compound & symmetry & functional & near-Fermi-level density of states (DOS, window half-width ≈ 0.2 eV) [states/eV per atom] \\
\hline
trigonal Ge2Si3C3Sn2 & P3m1 & SCAN & 0.194 \\